First-principles data

With HSE06, we obtain for orthorhombic Hf2ZrMoN4 (Pmm2, No. 25) a calculated energy band gap of 0.0 eV.
With r2SCAN, we obtain for monoclinic GaAl6NAs6 (Cm, No. 8) a volume per atom of 21 Å^3/atom.